Computed values

reaction Ru(cymene)(chd)* → Ru(cyclo[C(CH(CH3)2)CHCHC(CH2)CHCH])(chd)* + H* on Ru(0001), chd: 1,3-cyclohexadiene, cymene: p-cymene | harmonic transition-state theory on RPBE//rev-vdW-DF2 (remark: the reactant is unbound in this method, so this means little) | log10 of the forward rate constant in s⁻¹ at 200 °C 9.8 | log10 of the forward rate constant in s⁻¹ at 300 °C 10.4 | log10 of the forward rate constant in s⁻¹ at 400 °C 10.8
loss of one H atom from adsorbed CH₂NH to the surface, forming CH₂N* and H*, on Si-terminated Mo₅Si₃(110) | harmonic transition-state theory on RPBE//rev-vdW-DF2 | log10 of the forward rate constant in s⁻¹ at 200 °C -1.2 | log10 of the forward rate constant in s⁻¹ at 300 °C 1.4 | log10 of the forward rate constant in s⁻¹ at 400 °C 3.2 | log10 of the site-normalized backward rate constant in s⁻¹ at unit coverages, 300 °C -0.4 | log₁₀ of the surface reaction probability per collision from the gas phase at 300 °C -5.4
the reaction HCl* → Cl* + H* on Al/Ni-terminated NiAl(110) precovered with 8.5 Cl per nm², 0.94 nm² cell | harmonic transition-state theory on RPBE//rev-vdW-DF2 (remark: the barrier may be too high, as the path starts above the reactants' lowest state) | log10 of the forward rate constant in s⁻¹ at 200 °C -6.0 | log10 of the forward rate constant in s⁻¹ at 300 °C -3.0 | log10 of the forward rate constant in s⁻¹ at 400 °C -0.9 | log10 of the site-normalized backward rate constant in s⁻¹ at unit coverages, 300 °C 6.9 | log₁₀ of the reaction probability per gas-surface collision at 300 °C, without blocking by the layer -17.4
HCl* dissociation into Cl* and H* on CO-covered Ir(111) (CO coverage 5.8 nm⁻²), A = 1.03 nm² | harmonic transition-state theory on RPBE//rev-vdW-DF2 (remark: the reactant is unbound in this method, so this means little) | log10 of the forward rate constant in s⁻¹ at 200 °C 9.3 | log10 of the forward rate constant in s⁻¹ at 300 °C 9.7 | log10 of the forward rate constant in s⁻¹ at 400 °C 9.9
CHCHCHO* + O* -> CHCHCO* + OH* on Cu (111) | harmonic transition-state theory on r²SCAN+rVV10//rev-vdW-DF2 (remark: the same calculation in rev-vdW-DF2 missed its lab check on barriers) | lg(k_f/s⁻¹) at 200 °C, site-normalised, unit coverages 1.7 | lg(k_f/s⁻¹) at 300 °C, site-normalised, unit coverages 3.7 | lg(k_f/s⁻¹) at 400 °C, site-normalised, unit coverages 5.1 | log10 of the site-normalized backward rate constant in s⁻¹ at unit coverages, 300 °C 2.0
the reaction CH* → C* + H* on Si-terminated NbSi2(10-12) | harmonic transition-state theory on r²SCAN+rVV10//rev-vdW-DF2 (remark: the same calculation in rev-vdW-DF2 missed its lab check on barriers) | log10 of the forward rate constant in s⁻¹ at 200 °C -3.5 | log10 of the forward rate constant in s⁻¹ at 300 °C -0.6 | log10 of the forward rate constant in s⁻¹ at 400 °C 1.5 | log10 of the site-normalized backward rate constant in s⁻¹ at unit coverages, 300 °C 4.4
the reaction Rh(cyclo[CCHCHCHCH])* → Rh* + cyclo[CCHCHCHCH]* on Rh(111) | harmonic transition-state theory on optB88-vdW//rev-vdW-DF2 (remark: the same calculation in rev-vdW-DF2 missed its lab check on barriers) | log10 of the forward rate constant in s⁻¹ at 200 °C 3.6 | log10 of the forward rate constant in s⁻¹ at 300 °C 5.2 | log10 of the forward rate constant in s⁻¹ at 400 °C 6.4 | log10 of the site-normalized backward rate constant in s⁻¹ at unit coverages, 300 °C 11.7
NHN* dissociation to N₂* and H* on the Mo/N termination of β-Mo₂N(001) | harmonic transition-state theory on rev-vdW-DF2 (remark: this method missed its lab check on barriers) | log10 of the forward rate constant in s⁻¹ at 200 °C 5.0 | log10 of the forward rate constant in s⁻¹ at 300 °C 6.5 | log10 of the forward rate constant in s⁻¹ at 400 °C 7.5 | log10 of the site-normalized backward rate constant in s⁻¹ at unit coverages, 300 °C 2.6